DFT results

Q: What does r2SCAN+rVV10 give for Cs4AcO4 (C2/m)?
A: The nearest-neighbour bond length d(Ac–O) is 2.40 Å and the nearest-neighbour bond length d(Cs–O) is 2.78 Å.

Q: What does r2SCAN give for MgAg₃In₃ (R-3)?
A: The nearest-neighbour bond length d(Ag–In) is 2.77 Å and the nearest-neighbour bond length d(Mg–Ag) is 2.83 Å.

Q: What does r2SCAN give for CaCu₃Ga₂Nb₂O₁₂ (Pn-3)?
A: The nearest-neighbour bond length d(Cu–O) is 1.97 Å, the nearest-neighbour bond length d(Ga–O) is 1.98 Å, the nearest-neighbour bond length d(Nb–O) is 1.99 Å and the nearest-neighbour bond length d(Ca–O) is 2.62 Å.

Q: What does r2SCAN+rVV10 give for Rb2Pm2NpS6 (C2/m)?
A: The nearest-neighbour bond length d(Np–S) is 2.70 Å, the nearest-neighbour bond length d(Pm–S) is 2.82 Å and the nearest-neighbour bond length d(Rb–S) is 3.34 Å.

Q: What does r2SCAN give for Lu2PuO6 (Immm)?
A: The nearest-neighbour bond length d(Pu–O) is 2.13 Å and the nearest-neighbour bond length d(Lu–O) is 2.25 Å.

Q: What does r2SCAN give for Na₂Cr₂AsSe₆ (C2/m)?
A: The nearest-neighbour bond length d(Cr–Se) is 2.53 Å, the nearest-neighbour bond length d(As–Se) is 2.61 Å and the nearest-neighbour bond length d(Na–Se) is 2.99 Å.

Q: What does r2SCAN give for CrCo2Ir (Cmcm)?
A: The Co–Co nearest-neighbor distance is 2.52 Å, the nearest-neighbour bond length d(Co–Ir) is 2.55 Å and the nearest-neighbour bond length d(Cr–Co) is 2.57 Å.

Task: estimate the r2SCAN result for Ba₆Au₅Sn (Immm).
Answer: nearest-neighbour bond length d(Ba–Au) 3.44 Å and nearest-neighbour bond length d(Ba–Sn) 3.54 Å